Computed values

orthorhombic CuZr (Pnma, no. 62) by r2SCAN => Zr 4d PDOS per atom integrated over occupied states 3.2, zirconium 4d band centre (filled states only, Fermi level at zero) -1.85 eV, Cu 3d PDOS per atom integrated over occupied states 9.6, copper 3d band centre (filled states only, Fermi level at zero) -3.60 eV
Hf3Ge2 (P4/mbm) by r2SCAN => Hf 5d PDOS per atom integrated over occupied states 3.1, hafnium 5d band centre (filled states only, Fermi level at zero) -2.00 eV, Ge 4s PDOS per atom integrated over occupied states 1.2, germanium 4s band centre (filled states only, Fermi level at zero) -9.32 eV, Ge 4p PDOS per atom integrated over occupied states 3.0, germanium 4p band centre (filled states only, Fermi level at zero) -3.29 eV
Ca2ZrPt4Ge3 (P-4m2) by r2SCAN => Ge 4p PDOS per atom integrated over occupied states 3.2, germanium 4p band centre (filled states only, Fermi level at zero) -3.76 eV
orthorhombic Ir2La3Pt2Si4 (Immm, no. 71) by r2SCAN => Pt 5d PDOS per atom integrated over occupied states 8.9, platinum 5d band centre (filled states only, Fermi level at zero) -3.79 eV, Si 3p PDOS per atom integrated over occupied states 2.9, silicon 3p band centre (filled states only, Fermi level at zero) -3.54 eV
LaP2 (Cc) by r2SCAN => La 5d PDOS per atom integrated over occupied states 2.0, occupied La 5d band center relative to the valence band maximum -2.98 eV, La 4f PDOS per atom integrated over occupied states 0.2, occupied La 4f band center relative to the valence band maximum -1.47 eV, P 3p PDOS per atom integrated over occupied states 3.6, occupied P 3p band center relative to the valence band maximum -2.81 eV
triclinic Eu2(C2O4)(HPO3)2·4H2O (P-1, no. 2) by r2SCAN => C 2p PDOS per atom integrated over occupied states 1.9, occupied C 2p band center relative to the valence band maximum -6.20 eV, P 3p PDOS per atom integrated over occupied states 1.4, occupied P 3p band center relative to the valence band maximum -5.06 eV, O 2p PDOS per atom integrated over occupied states 4.9, occupied O 2p band center relative to the valence band maximum -2.87 eV
Hf5AgSn3 (P63/mcm) by r2SCAN => Sn 5p PDOS per atom integrated over occupied states 3.0, tin 5p band centre (filled states only, Fermi level at zero) -3.03 eV
cubic CdPr (Pm-3m, no. 221) by r2SCAN => Pr 5d PDOS per atom integrated over occupied states 2.6, praseodymium 5d band centre (filled states only, Fermi level at zero) -1.36 eV, Cd 4d PDOS per atom integrated over occupied states 9.9, cadmium 4d band centre (filled states only, Fermi level at zero) -8.92 eV
orthorhombic Al2BaIr (Cmcm, no. 63) by r2SCAN => Ba 5p PDOS per atom integrated over occupied states 6.0, barium 5p band centre (filled states only, Fermi level at zero) -13.78 eV, Ir 5d PDOS per atom integrated over occupied states 8.4, iridium 5d band centre (filled states only, Fermi level at zero) -2.70 eV, Al 3p PDOS per atom integrated over occupied states 2.4, aluminum 3p band centre (filled states only, Fermi level at zero) -2.98 eV
orthorhombic GaLuPd (Pnma, no. 62) by r2SCAN => Lu 5d PDOS per atom integrated over occupied states 2.0, lutetium 5d band centre (filled states only, Fermi level at zero) -2.77 eV, Lu 4f PDOS per atom integrated over occupied states 14, lutetium 4f band centre (filled states only, Fermi level at zero) -5.13 eV, Pd 4d PDOS per atom integrated over occupied states 9.2, palladium 4d band centre (filled states only, Fermi level at zero) -3.68 eV
trigonal Cl6CrFr2Li (P-3m1, no. 164) by r²SCAN+U+rVV10 => Cr 3d PDOS per atom integrated over occupied states 4.5, occupied Cr 3d band center relative to the valence band maximum -1.77 eV, Cl 3p PDOS per atom integrated over occupied states 5.6, occupied Cl 3p band center relative to the valence band maximum -1.41 eV
triclinic C14H13BN6ORuS (P-1, no. 2) by r²SCAN+rVV10 => Ru 4d PDOS per atom integrated over occupied states 6.9, occupied Ru 4d band center relative to the valence band maximum -2.43 eV, B 2p PDOS per atom integrated over occupied states 1.8, occupied B 2p band center relative to the valence band maximum -5.88 eV, C 2p PDOS per atom integrated over occupied states 2.8, occupied C 2p band center relative to the valence band maximum -5.38 eV